Simulation summary

Within r2SCAN+D3(BJ), monoclinic C9H9ClO3 (space group P21, #4) (pressure: 0.5 GPa) is found to have a theoretical band gap of 3.36 eV. Within SOGGA11, trigonal CoPt2Ni9 (space group P-3m1, #164) is found to have a magnetic moment of 0.66 μB/atom.